clean Si(001)-(2×1) surface, reaction B(CH3)3(g) → B(CH3)2* + CH3* (dissociative adsorption; the two halves go to the two atoms of one dimer) at whichever two nearby dimer atoms give the lowest path (bare Si and bare Si), A_cell = 2.36 nm² by r2SCAN+rVV10 (remark: so low a frequency is only rough) → lower bound on the imaginary frequency of the transition state 125 cm⁻¹
Ge(111), with one H on each top Ge atom, etch step (*Ge)GeH2F + HF(g) + H2O(g) → *GeH + GeH2F2(g) + H2O(g) (HF breaking the last Ge-Ge back bond, with H2O as the proton's relay), 1.25 nm² cell by r2SCAN+rVV10 (remark: the saddle covers only part of the step) → lower bound on the imaginary frequency of the transition state 210 cm⁻¹
clean alpha-Al₂O₃ (0001), etch step COF2(g) → COF (on 1 Al and 1 O) + F (on 1 Al), with the surface's Al-Al, Al-O and Al-O parted (COF2 breaking its C-F bond), A_cell = 1.37 nm² by r2SCAN+rVV10 (remark: so low a frequency is only rough) → lower bound on the imaginary frequency of the transition state 162 cm⁻¹